DFT results

| crystal | symmetry | system | method | remark | result |
|---|---|---|---|---|---|
| X2-yttrium oxyorthosilicate | - | +1.5% biaxial strain in the (010) plane, other dimensions held | r²SCAN | - | E_strain 4.662 meV/atom; mean in-plane stress (negative in compression) 4.007 GPa |
| ruthenium tetraoxide | #15 | -2% biaxial strain in the (001) plane | r²SCAN+D3(BJ) | - | E_strain 2.044 meV/atom; mean in-plane stress (negative in compression) -0.841 GPa |
| SrCaIrGaO6 | #8 | +2% uniaxial strain along [001] | SevenNet-l3i5 (machine-learned potential) | - | E_strain 2.793 meV/atom; uniaxial tensile stress (negative in compression) 3.750 GPa |
| RbFeGaF6 | P312 | +2.4% shear strain between [0001] and [1-100] | HSE | doubtful: the cells may differ in a second way, such as a distortion that only some of them made, so their differences needn't come from the stated change | E_strain 0.294 meV/atom |
| wurtzite indium monoarsenide | #186 | +3% uniaxial strain along [0001], other dimensions held | PET-MAD-S 1.6 (machine-learned potential) | - | E_strain 8.583 meV/atom; uniaxial tensile stress (negative in compression) 3.161 GPa |
| WRuCu | I4mm | -1% biaxial strain in the (110) plane | MACE-MPA-0 (machine-learned potential) | - | E_strain 4.648 meV/atom; mean in-plane stress (negative in compression) -5.594 GPa |
| Bi4As2Se3 | #164 | +0.75% uniaxial strain along [1-100] | rev-vdW-DF2 | - | E_strain 0.349 meV/atom; uniaxial tensile stress (negative in compression) 0.541 GPa |
| LaAu6Si2 | #123 | +1.6% biaxial strain in the (001) plane | GGA-PBEsol | doubtful | E_strain 1.326 meV/atom |
| cubic CaSiO3 perovskite | Pm-3m | -2.25% biaxial strain in the (001) plane | r²SCAN | - | E_strain 13.36 meV/atom; mean in-plane stress (negative in compression) -10.41 GPa |
| 3R-CuCNS | - | -3% biaxial strain in the (10-10) plane, other dimensions held | WC | - | E_strain 18.96 meV/atom; mean in-plane stress (negative in compression) -6.378 GPa |
| TaRu2In | #225 | +6.75% shear strain between [110] and [001] | HSE | - | E_strain 32.61 meV/atom; shear stress σ_s 9.861 GPa |
| mercury(II) telluride | #216 | -2% biaxial strain in the (110) plane | LDA | - | E_strain 6.082 meV/atom; mean in-plane stress (negative in compression) -1.447 GPa |